Computed values

We ran DFT (r2SCAN) on In2YCsI2Br4 (P1) (remark: doubtful: the cell and its end members may not have kept one structure) and found that its enthalpy of mixing ΔH_mix from the R3 end members CsYIn2Br6 and CsYIn2I6 is -9.472 meV atom⁻¹.